Simulation summary

crystal	symmetry	functional	heat of formation [eV per atom]	measured
La<sub>2</sub>OS<sub>2</sub>	Ibam, #72	DFT-r2SCAN	-2.97	-
C<sub>9</sub>H<sub>18</sub>N<sub>2</sub>O<sub>3</sub>S	P-1, #2	r2SCAN+rVV10	-0.31	-
Fe21Al2B6	Fm-3m	DFT-r2SCAN	-0.16	-
Na<sub>2</sub>PaSnTe<sub>4</sub>	P2/m, #10	r2SCAN+rVV10	-0.92	-
SrPt2In2	I4/mmm	DFT-r2SCAN	-0.80	-
La2Rh4BiSb3	P-4m2	DFT-r2SCAN	-0.85	-
Bi<sub>3</sub>AuO<sub>7</sub>	C222<sub>1</sub>, #20	DFT-r2SCAN	-0.84	-
ordered Cs<sub>0.5</sub>K<sub>0.5</sub>Cl	R-3m, #166	r2SCAN+rVV10	-2.28	-
Li<sub>2</sub>CaPuO<sub>6</sub>	R-3, #148	DFT-r2SCAN	-2.35	-
C<sub>11</sub>H<sub>14</sub>N<sub>2</sub>OS	P-1, #2	r2SCAN+rVV10	-0.17	-
CsIn<sub>2</sub>VCl<sub>6</sub>	P2<sub>1</sub>/c, #14	r2SCAN+U+rVV10	-1.45	-
Rb5Hg3F12	P-62m	DFT-r2SCAN	-2.25	-
Rb<sub>6</sub>O(AsO<sub>4</sub>)Cl	F-43m, #216	r2SCAN+rVV10	-1.72	-
K<sub>2</sub>Pb<sub>2</sub>TeSe<sub>2</sub>	C2/m, #12	r2SCAN+rVV10	-0.80	-
NbRhGa	P-6m2, #187	DFT-r2SCAN	-0.58	-
ZnMnN	R3m, #160	DFT-r2SCAN	-0.26	-
CaAuZnAl<sub>2</sub>	I4mm, #107	DFT-r2SCAN	-0.53	-
YNiRu<sub>2</sub>Ga<sub>4</sub>	R-3m, #166	DFT-r2SCAN	-0.46	-
Ni<sub>3</sub>Cu<sub>2</sub>Zn<sub>2</sub>	C2/m, #12	DFT-r2SCAN	-0.07	-
K<sub>6</sub>AuI<sub>5</sub>	C2/m, #12	r2SCAN+rVV10	-1.43	-
Ca<sub>3</sub>P<sub>3</sub>N<sub>7</sub>	P2/c, #13	DFT-r2SCAN	-1.16	-
ZrPt	Cmcm, #63	DFT-r2SCAN	-1.21	formation enthalpy = -190 kJ/mol
C13H13BrN2O3	P-1	r2SCAN+rVV10	-0.19	-
osmium oxide pentafluoride	Pna2<sub>1</sub>, #33	r2SCAN+rVV10	-1.78	-
KGd<sub>2</sub>AgSe<sub>4</sub>	Cmcm, #63	r2SCAN+rVV10	-1.70	-
CsIrTeO<sub>6</sub>	Imma, #74	DFT-r2SCAN	-1.19	-
Cs<sub>2</sub>Mn<sub>2</sub>Cl<sub>7</sub>	Cmmm, #65	r2SCAN+U+rVV10	-1.72	-
PrRhGe<sub>3</sub>	I4mm, #107	DFT-r2SCAN	-0.74	-
LaInS<sub>3</sub>	Pnma, #62	DFT-r2SCAN	-1.63	-
MgNi(TeO<sub>3</sub>)<sub>2</sub>	C2/c, #15	r2SCAN+U	-1.48	-
CePa<sub>2</sub>O<sub>7</sub>	R-3m, #166	DFT-r2SCAN	-3.81	-
TaCoNi4	P6/mmm	DFT-r2SCAN	-0.10	-